crystal, space group, system, method, remark, result, lab value
gadolinium pyrogermanate (Gd2Ge2O7), "P1, #1", "substitutional silicon on the germanium site (Si_Ge) (site 4 of 4), 1 out of 8", PBEsol, -, net μ_spin per cell 56 μ_B; highest spin magnetic moment among all atomic sites 6.878 μ_B, -
CsHg2InSe4, I222, "(100) surface, 13.7 Å film", r2SCAN, -, ionisation energy 5.54 eV, -
(100)-oriented Ca3Zn surface, "Pnma, #62", 11.8 Å thick layer, LDA, -, E_vac − EF 1.68 eV, -
PtAu, "Pmmn, #59", -, r²SCAN+SOC, -, cell volume per atom 16.3 A^3/atom, -
(10-10)-oriented NaICl2 surface, "P63/mmc, #194", 11.4 Å thick layer, vdW-DF3-opt2, -, EA 4.76 eV, -
RbAgBr3, "I4/m, #87", "neutral vacant silver site (Va_Ag) (site 2 of 2), supercell of 30 atoms", r2SCAN, -, average outward displacement of the defect's nearest neighbors 0.142 angstrom; largest displacement magnitude among host-lattice atoms 0.385 angstrom, -
Cs3SnPSe7, P-1, "neutral Cs vacancy (9-fold site), 24-atom cell, from the pure elements", PBEsol, -, ΔEf 3.60 eV, -
(001)-oriented PbF3 surface, "Fm-3m, #225", 18.0 Å thick layer, mTASK, -, EA 5.06 eV, -
SiWO5, "C2/c, #15", "substitutional vanadium on the silicon site, 1 out of 4", r2SCAN, -, net μ_spin per cell 1 μ_B; highest spin magnetic moment among all atomic sites 0.334 μ_B, -
lead hafnate (PbHfO3), "R-3, #148", "(11-20) surface plane, 11.3 Å thick layer", rev-vdW-DF2, -, EA 2.78 eV, -
B5P2AsBi2, "P1, #1", -, rSCAN, -, CBM effective mass 0.27 m_e, -
dicalcium silicate (Ca2SiO4), "C2/c, #15", -, PBEsol, -, formation energy from the elements -3.10 eV/atom, "Ca2SiO4 (β, P21/c): formation enthalpy -551.5 kcal/mol (298 K)"
Pb2SeTe, "Pmn21, #31", "substitutional arsenic on the tellurium site (As_Te), 1 out of 8", PBEsol, -, unit-cell edge length a 4.431 angstrom; unit cell dimension b 12.54 angstrom; c-axis lattice parameter 4.381 angstrom; mean dopant-site bond length (CN = 6) 2.981 angstrom; relative change in mean atomic volume -1.903 %, -
LaScGa2, P4/mmm, "Hf substituting for La, 1 in 8", PBEsol, -, substitution energy 1.21 eV, -
Ti2Co, "Fd-3m, #227", -, HSE06, -, electronic density of states near the Fermi level (within about 0.4 eV) 0.712 states/eV per atom, -
FeNb2O6, C2/m, -, PBEsol, -, frequency of the lowest Γ-point optical mode (negative values denote imaginary frequencies) -87.33 1/cm, -
(100)-oriented RhPt2Cu8 surface, "C2/m, #12", 12.7 Å thick layer, r²SCAN+rVV10, -, E_vac − EF 5.15 eV, -
Pt2Co4NiIr3Al10, "Cm, #8", -, r2SCAN, doubtful: the cell and its end members may not have kept one structure, ΔE_mix vs. R3m PtCo2Ni2Al5 and R3m PtCo2Ir2Al5 -24.75 meV/atom, -
Sr3Au2Al7, "C2/m, #12", "substitutional tin on the aluminum site (Sn_Al) (7-fold site), 1 out of 21", HSE06, -, electronic density of states near the Fermi level (within about 0.4 eV) 0.342 states/eV per atom, -
ZnGePAs, "Cc, #9", -, PBEsol, -, calculated band gap 0.76 eV, -
hcp nickel, -, -, r2SCAN, -, electronic density of states near the Fermi level (within about 0.2 eV) 1.681 states/eV per atom; average electron speed at the Fermi level 2.374 10⁵ m/s; spin polarization ratio near the Fermi energy -82.61 %; highest spin magnetic moment among all atomic sites 0.771 μ_B, "Ni (fcc, Fm-3m): ordered moment 0.6 μB (for Ni, 0 K, neutron diffraction)"
MgLaNO, Pca21, -, PBEsol, doubtful, CBM effective mass 1.53 m_e, -
SnGe11, "P31m, #157", "substitutional antimony on the germanium site (Sb_Ge) (site 3 of 5), 1 out of 66", PBEsol, doubtful, substitution energy 0.45 eV, -
platinum monoboride (PtB), "R-3m, #166", "substitutional nickel on the platinum site (Ni_Pt), 1 out of 14", r²SCAN+rVV10, doubtful, electronic density of states near the Fermi level (within about 0.4 eV) 0.205 states/eV per atom, -
Hf3Si, -, "(100) film, about 11 Å thick, with Ti for the outermost Hf", HSE06, -, calculated band gap 0.00 eV, -
AgAuSn, F-43m, "neutral Au vacancy, 24-atom cell", r2SCAN, -, average outward displacement of the defect's nearest neighbors -0.206 angstrom; largest displacement magnitude among host-lattice atoms 0.374 angstrom, -
uranium nitride chloride (UNCl), "P4/nmm, #129", -, OFR2, doubtful, electronic density of states near the Fermi level (within about 0.4 eV) 1.002 states/eV per atom; spin polarization ratio near the Fermi energy 98.21 %, -
RuPt4Pd, P4/mmm, -, HSE06, -, electronic density of states near the Fermi level (within about 0.4 eV) 0.939 states/eV per atom, -
MgVO3, Cmcm, -, r2SCAN, -, highest spin magnetic moment among all atomic sites 0.789 μ_B, -
SrPd2GaSn, P4/nmm, "(100) surface, 9.2 Å film", vdW-DF3-opt1, -, electronic density of states near the Fermi level (within about 0.2 eV) 0.632 states/eV per atom, -
Ti2VSi2Ge, Cmmm, "(010) surface, 10.7 Å film", PBEsol, -, electronic density of states near the Fermi level (within about 0.2 eV) 0.637 states/eV per atom, -
(101)-oriented Y2Sc4Sn3O2 surface, "I4/mmm, #139", 8.5 Å thick layer, HISS, doubtful: it includes the strain energy of another functional's geometry, surface energy per unit area 1.16 J/m², -